First-principles data

Within HSE06 on r²SCAN geometries, a Zn atom (bonded to 4 O; 3.63 Å from the defect) at interstitial H (charge -1; as a hydroxyl; nearest metals Zn at 2.5 Å, Zn at 2.5 Å, Zn at 3.2 Å, Ga at 3.6 Å and In at 3.6 Å) in amorphous InGaZnO4 of low density (4.75 g/cm³) (remark: such values missed their lab check; a learned potential made the glass; metals trap two of the electrons, and in HSE06 such forms are almost never as stable as charge +1) is found to have a ⁶⁷Zn quadrupole coupling C_Q (eQV_zz/h) of -15.9 MHz.